Computed values

formula  space group  method  remark  electron band mass [m0]
C5H4N2O3Te2  P-1  rVV10  doubtful: the cell isn't fully relaxed  1.92